Computed values

Pm-3m ScAl3(111) on P63/m Si3N4(10-10) was studied in r2SCAN+rVV10 with HSE06 band edges (remark: this method failed a lab check: a barrier's change between two metals on one substrate), where its n-SBH equals 3.12 eV and its p-SBH equals 2.67 eV.
P4/nmm BiOBr(001)/P-43m Cu3NbSe4(100) was studied in r2SCAN+rVV10, where its shortest interatomic distance across the interface equals 2.49 Å.
Within r2SCAN+rVV10, the chromium nitride Cr3N2 (space group R-3c, rhombohedral) is found to have a modulus of rigidity (G) of 106 GPa and a Young's modulus (Y) of 266 GPa.
Within r2SCAN+rVV10, Fd-3m ZrW2(110)/F-43m ZnSe(110) (remark: this method failed a lab check: work of separation) is found to have an ideal work of separation of 2.71 J m-2.
TiTa2GeC2 (space group P6_3/mmc, hexagonal) was studied in DFT-r2SCAN, where its lattice mismatch strain on 4H-SiC(0001) (best symmetry-preserving match) equals 2.6 %, its minimum matching area on 4H-SiC(0001) within 2% lattice mismatch equals 107 Å², its lattice mismatch strain on 4H-SiC(0001) (best simple match that preserves symmetry) equals 2.6 % and its misfit strain for the best simple match to 4H-SiC(0001) equals 2.6 %.
rutile germanium oxide was studied in an optimally tuned hybrid with spin-orbit coupling, where its theoretical energy band gap equals 4.57 eV. As measured, it has a band gap of 4.68 eV (rutile).
the ordered IrGa0.5Al0.5 (103) surface (space group P4/mmm, tetragonal) was studied in DFT-PBEsol, where its surface energy σ equals 1.81 J m-2.
Pnma TiSi(210)/Fm-3m CaO(100) was studied in r2SCAN+rVV10 (remark: this method failed a lab check: work of separation), where its ideal work of separation equals 0.998 J m-2.
P63/mmc Os(0001) on Fd-3m HfMo2(111) was studied in r2SCAN+rVV10, where its ideal work of separation equals 5.69 J m-2, its shortest interatomic distance across the interface equals 2.73 Å and its work function difference (Os minus HfMo2) equals 0.754 eV.
Within DFT-r2SCAN, the Hf-Cu-Al compound Hf5CuAl3 (space group P6_3/mcm, hexagonal) is found to have a B0 of 120 GPa.
Pm-3m KMgF3(110) on I4mm BaSrTi2O6(100) [perovskite (110)], fit 2 was studied in r2SCAN+rVV10 with HSE06 band edges, where its valence band offset Ev(KMgF3) − Ev(BaSrTi2O6) equals -3.28 eV and its conduction band offset Ec(KMgF3) − Ec(BaSrTi2O6) equals 3.21 eV.
Within r2SCAN+rVV10, Fm-3m NaF(100) on I-42d SiO2(110) is found to have a shortest interatomic distance across the interface of 1.62 Å.
Within r2SCAN+rVV10 with HSE06 band edges, P42/mnm RuO2(100) on P42/mnm TiO2(110), fit 4 (remark: this method failed a lab check: a barrier's change between two metals on one substrate) is found to have an n-SBH of 0.667 eV and a p-SBH of 2.71 eV.
Within DFT-r2SCAN, HgGe2O5 (space group C2/c, monoclinic) is found to have a ρ of 7.54 g cm⁻³, an energy above the convex hull of competing phases of 40 meV per atom and an E_coh of 4.23 eV atom⁻¹.
Within r2SCAN+rVV10 with HSE06 band edges, Fm-3m CaS(100)/Fm-3m AgBr(100) is found to have a valence band offset Ev(CaS) − Ev(AgBr) of -0.445 eV and a conduction band offset Ec(CaS) − Ec(AgBr) of 1.01 eV.
Within r2SCAN+rVV10, Fm-3m BaSe(100)/Fm-3m BaS(100) is found to have an ideal work of separation of 0.887 J m-2, a shortest interatomic distance across the interface of 3.23 Å and an interface dipole Δ of 0.408 eV.